Computed values

With r2SCAN+rVV10, we obtain for the band of the antisymmetric deformation of CH3 bonded to N (4 modes per cell) at the reacting site before the step O-H* + O-SiMe2(NMe2)* → (O)2SiMe2* + HNMe2 (earlier: SiMe2(NMe2)2 binds at O-H and loses NMe2 as HNMe2) on a-SiO2 terminated by OH at an areal density of 4.1 nm⁻² (1.5 nm² cell) (remark: such values missed their lab check in r2SCAN+rVV10; one small patch, and a learned potential made the glass) a harmonic wavenumber (intensity-weighted mean) of 1494 cm-1 and a harmonic wavenumber with D in place of H of 1072 cm-1.
Calculations on Si on Hf's site next to Ti on Hf's site in monoclinic HfO2 in P21/c (charge 0, C1 symmetry, local vibrational mode: the highest of 2, mainly a stretch of O-Si) with PBEsol at r2SCAN's lattice (remark: its lab check passed, but had no case like this) yield a harmonic wavenumber of 894 cm-1.
Calculations on the H–Pt complex (H(i)–Pt(Si)) in silicon-I (charge -1, C1 but nearly Cs symmetry, local vibrational mode: the 3rd highest of 3, a bend or wag of H across its bond to Pt) with HSE06 at r2SCAN's lattice (remark: the ground state's spin is unsure) yield a harmonic wavenumber (64-site cell, one k-point) of 603 cm-1.
Calculations on the band of the antisymmetric C-H stretch of CH3 bonded to O (one mode per cell) at the reacting site after the step O-H* + Hf(MeCp)2Me(OMe) → O-Hf(MeCp)2(OMe)* + CH4 on hydroxyl-covered (0001) face of alpha-Al2O3 with 15.3 bridged OH groups/nm² (1.4 nm² cell) with PBEsol (remark: such values missed their lab check in r2SCAN+rVV10; the product may have lower forms) yield a harmonic wavenumber of 2968 cm-1.
Calculations on the H–vacancy complex (H(i)–V(O)) in beta-gallium oxide (charge +1, at a 3-fold site of O, Cs symmetry, local vibrational mode: the only one, mainly a stretch of Ga-H) with PBEsol at r2SCAN's lattice (remark: the H fills the vacancy) yield a harmonic wavenumber of 1581 cm-1.
Calculations on the band of the symmetric N-H stretch of weakly hydrogen-bonded NH2 bonded to Si (5 modes per cell) at the reacting site before the step N-H* + Hf(NMe2)4 → N-Hf(NMe2)3* + HNMe2 on β-Si3N4(0001) with 6.0 NH2/nm² and 6.0 NH/nm² (1.5 nm² cell) with PBEsol (remark: such values missed their lab check in r2SCAN+rVV10) yield a harmonic wavenumber (intensity-weighted mean) of 3367 cm-1.
With HSE06 at r2SCAN's lattice, we obtain for the O–H complex (O(i)–H(i)) in 4H-silicon carbide (4H polytype, charge -1, Cs symmetry, local vibrational mode: the 2nd highest of 4) (remark: the structure may be metastable in r2SCAN) a harmonic wavenumber of 1461 cm-1.
With PBEsol, we obtain for the band of the rock of CH3 bonded to N (mixed with the rock of CH3 bonded to C; the highest in wavenumber of 3 such; 3 modes per cell) at the reacting site after the step N-H* + Hf(NEtMe)4 → N-Hf(NEtMe)3* + HNEtMe on AlN(10-10) surface with each top-layer Al capped by one NH2 and each top-layer N by one H (0.9 nm² cell) (remark: the product may have lower forms) a harmonic wavenumber (intensity-weighted mean) of 1197 cm-1.
Calculations on N on Se's site next to interstitial H in 2H-WSe2 in P63/mmc (2H polytype, at the measured lattice, charge 0, C3v symmetry, local vibrational mode: the highest of 5, mainly a stretch of N-H) with r²SCAN yield a harmonic wavenumber of 3460 cm-1, a harmonic wavenumber (D in place of the defect's H) of 2532 cm-1 and a harmonic wavenumber (¹⁵N in place of ¹⁴N at the defect's N) of 3452 cm-1.
With rev-vdW-DF2, we obtain for the band of the symmetric Ge-H stretch of GeH3 bonded to Ge (one mode per cell) at the reacting site before the step GeH3* → GeH* + H2(g) (at the two atoms of one dimer (Ge-GeH3 and Ge-H)) on otherwise H-covered Ge(001)-2×1 (2.6 nm² cell) a harmonic wavenumber of 2037 cm-1.
With HSE06 at r2SCAN's lattice, we obtain for Si replacing N (SiN) in alpha-gallium nitride (charge -1, C3v symmetry, local vibrational mode: the highest of 2, 2-fold degenerate, in a phonon gap) (remark: its lab check passed, but had no case like this) a harmonic wavenumber of 518 cm-1.
Calculations on the H–H complex (H(i)–H(i)) in cubic boron arsenide in F-43m (charge 0, C3v symmetry, local vibrational mode: the 3rd highest of 6, a bend or wag of H across its bond to B, 2-fold degenerate) with PBEsol at r2SCAN's lattice (remark: the cell may be too small) yield a harmonic wavenumber (64-site cell, one k-point) of 1049 cm-1.